DFT results

Crystal & Symmetry & Case & Theory & Remark & Binding energy of interstitial B to the vacancy (positive if they attract, without zero-point energy) [eV] & Binding energy of interstitial B to the vacancy (positive if they attract, with zero-point energy) [eV] \\
\hline
tetragonal MoSi2 & I4/mmm, No. 139 & one B atom captured by the Mo monovacancy, boron with 4 Si and 3 Mo in its coordination shell & r2SCAN & not checked against measurements & 0.67 & 0.67 \\